First-principles data

Within hybrid DFT (HSE06), In3PtPd2Ti3 (P-62m, #189) is found to have a net magnetic moment of 0.3 μB/atom.